DFT results

C10H6O2 [P-1] by r2SCAN+D3(BJ) -> volume 10 Å^3/atom
CsRbNaYCl6 [F-43m] by DFT-PBEsol -> volume 30 Å^3/atom
Cd3Be2Se4Te [Imm2] by SevenNet-l3i5+D3(BJ) (machine-learned potential) -> volume 24 Å^3/atom
Ti3AlN [Pm-3m], +2.4% uniaxial strain along [001] by BLYP -> volume 15 Å^3/atom